At the DFT-LDA level, tetragonal Ru-Al compound Ru2Al3 (001) (I4/mmm) (21.4 Å film) shows a work function of 3.43 eV.
At the DFT (PBEsol) level, orthorhombic Ta3Ge4Si2 (001) (C222) (6.7 Å film) shows a work function of 4.29 eV.
At the DFT (PBE) level, fct iron platinum (101) (8.7 Å film) shows a work function of 5.00 eV.
Measurements on CaB6 (Pm-3m) find a work function of 2.9 eV (thermionic emission). At the DFT-LDA level, cubic calcium hexaboride (110) (Pm-3m) (8.8 Å film) shows a work function of 5.37 eV.
At the DFT (PBEsol) level, a (001) film of InAs (about 14 Å thick, with N for the outermost As) shows a work function of 4.59 eV.
At the DFT-LDA level, a (11-20) slab of hexagonal niobium molybdenum arsenide (NbMoAs2) (P-6m2) (9.5 Å film) shows a work function of 4.41 eV.
According to DFT (PBEsol), the (0001) surface of Mn3Pt (P63/mmc) (4.0 Å film) (remark: doubtful) has a work function of 5.24 eV.
At the optB86b-vdW level, an atomically thin sheet of VTaAs2Br2 (remark: doubtful) shows a work function of 4.08 eV.
At the revPBE level, the (100) surface of FeSnAs (Pmn21) (7.5 Å film) (remark: doubtful) shows a work function of 4.05 eV.
At the r²SCAN+D3(BJ) level, an atomically thin sheet of trigonal MoSSe (P3m1) (5 layers) (remark: doubtful) shows a work function of 3.81 eV.
According to DFT (PBEsol), tetragonal Hf2ZrCN2 (110) (I4mm) (4.5 Å film) has a work function of 2.66 eV.
At the LDA+SOC level, a (100) film of TiSi (about 11 Å thick) shows a work function of 4.09 eV.
According to DFT (PBE), a (110) slab of tetragonal scandium indium nitride (ScInN2) (P4/mmm) (9.2 Å film) has a work function of 3.75 eV.
At the DFT (r2SCAN) level, hexagonal zirconium ruthenium phosphide (10-10) (22.2 Å film) shows a work function of 3.50 eV.
At the DFT (PBEsol) level, a (10-10) film of Sr (about 7 Å thick, with La for the outermost Sr) shows a work function of 2.62 eV.
At the DFT (PBEsol) level, a (110) slab of tetragonal tantalum niobium carbide (TaNbC2) (P4/mmm) (4.5 Å film) shows a work function of 3.44 eV.